tetragonal Au2CrF6 in P42/mnm
functional: PBE+U
highest spin moment of any atom: 2.920 μ_B

Gd2GaAlO6 in R3
functional: r2SCAN
highest spin moment of any atom: 6.757 μ_B